Computed values

According to DFT (r2SCAN), LaNi5Si3 (Cmcm) has a theoretical energy band gap of 0.00 eV.
According to r²SCAN+rVV10, Ba2CaYTe4 (P2/m) has a B<sub>0</sub> of 42 GPa.
According to DFT (r2SCAN), ScMg3Ag2 (Pmc21) has a nearest-neighbour Mg–Ag distance of 2.76 Å and a nearest-neighbour Sc–Ag distance of 2.89 Å.
At the r²SCAN+rVV10 level, CaTlK<sub>2</sub>Cl<sub>6</sub> (P2<sub>1</sub>/c, No. 14) shows a theoretical energy band gap of 0.43 eV.
At the r²SCAN shifted to the HSE06 gap level, Cr<sub>2</sub>SrBaO<sub>8</sub> (R-3, No. 148) shows a direct absorption onset at α = 1 μm⁻¹ of 4.61 eV, a theoretical absorption threshold measured from the band-gap energy of 0.01 eV, a direct absorption onset at α = 10 μm⁻¹ of 4.63 eV, a direct contribution to the absorption coefficient at 589 nm of 0.00 per μm and an ideal solar cell efficiency for a 0.5 μm thick absorber with direct absorption only of 0.0 %.
At the DFT (r2SCAN) level, BaFeRhAs2 (I-4m2) shows a ⟨μ<sub>spin</sub>(Fe)⟩ including induced moments of 2.68 μB.
At the r²SCAN+U+rVV10 level, FeTlBr<sub>4</sub> (I4<sub>1</sub>/amd, No. 141) shows a Tl 6s orbital occupancy per atom of 2.0, an occupied Tl 6s band centre relative to the VBM of -3.00 eV, a Tl 6p orbital occupancy per atom of 0.8, a Fe 3d orbital occupancy per atom of 5.9, an occupied Fe 3d band centre relative to the VBM of -5.42 eV and a Br 4p orbital occupancy per atom of 5.4.
At the DFT (r2SCAN) level, AlZn<sub>4</sub>Ba<sub>4</sub> (P4<sub>2</sub>/n, No. 86) shows a product of resistivity and electron mean free path along the least favourable axis of 34.4 ×10⁻¹⁶ Ω m².